Calculated properties

GeCu [P63/mmc, hexagonal] | TM | calculated band gap: 0.00 eV